DFT (r2SCAN) run on cobalt phosphoselenide (CoPSe) (Pca21) finished: V/N = 14.5 Å³ per atom
DFT (r2SCAN) run on Al5MgPt (P4/mmm) finished: interband ε2 at 3 eV = 12, interband ε2 at 5 eV = 4.4